Calculated properties

## gaseous XeF3, name: xenon trifluoride
binary-encounter-Bethe (BEB) theory on G0W0 levels//ωB97X-D3(BJ) results
remark: not checked against measurements
electron energy at the peak of the ionization cross section: 100 eV

## gaseous HSCH2CH2SH, name: 1,2-ethanedithiol
binary-encounter-Bethe (BEB) theory on G0W0 levels//ωB97X-D3(BJ) results
remark: not checked against measurements
electron energy at the peak of the ionization cross section: 66 eV

## gaseous C6H5I, name: iodobenzene
binary-encounter-Bethe (BEB) theory on G0W0 levels//ωB97X-D3(BJ) results
remark: not checked against measurements
electron energy at the peak of the ionization cross section: 66 eV

## gaseous AlEt2Cl, name: chlorodiethylaluminium
binary-encounter-Bethe (BEB) theory on G0W0 levels//ωB97X-D3(BJ) results
remark: not checked against measurements
electron energy at the peak of the ionization cross section: 68 eV

## gaseous BiF3, name: bismuth trifluoride
binary-encounter-Bethe (BEB) theory on G0W0 levels//ωB97X-D3(BJ) results
remark: not checked against measurements
electron energy at the peak of the ionization cross section: 101 eV

## gaseous SeH(NiPr2), name: (diisopropylamido)hydridoselenium
binary-encounter-Bethe (BEB) theory on Hartree-Fock orbitals with an ωB97M-V threshold results
remark: not checked against measurements
electron energy at the peak of the ionization cross section: 72 eV

## gaseous Si(O)H, name: hydridooxosilicon
binary-encounter-Bethe (BEB) theory on G0W0 levels//ωB97X-D3(BJ) results
remark: not checked against measurements
electron energy at the peak of the ionization cross section: 73 eV

## gaseous Ga(NMe2), name: (dimethylamido)gallium
binary-encounter-Bethe (BEB) theory on G0W0 levels//ωB97X-D3(BJ) results
remark: not checked against measurements
electron energy at the peak of the ionization cross section: 72 eV

## gaseous CH3OO, name: methylperoxyl radical
binary-encounter-Bethe (BEB) theory on G0W0 levels//ωB97X-D3(BJ) results
remark: not checked against measurements
electron energy at the peak of the ionization cross section: 92 eV

## gaseous Sn(OtBu), name: (tert-butoxo)tin
binary-encounter-Bethe (BEB) theory on G0W0 levels//ωB97X-D3(BJ) results
remark: not checked against measurements
electron energy at the peak of the ionization cross section: 68 eV

## gaseous TeMe(CF3), name: methyl(trifluoromethyl)tellurium
binary-encounter-Bethe (BEB) theory on G0W0 levels//ωB97X-D3(BJ) results
remark: not checked against measurements
electron energy at the peak of the ionization cross section: 82 eV

## gaseous Si(nPr)Cl, name: chloro(propyl)silicon
binary-encounter-Bethe (BEB) theory on G0W0 levels//ωB97X-D3(BJ) results
remark: not checked against measurements
electron energy at the peak of the ionization cross section: 66 eV